DFT-LDA gives PtPdCa2O6 (space group P312, #149) an energy relative to the composition-weighted average of CaPdO3 and CaPtO3 in their P6322 forms of -3.766 meV/atom.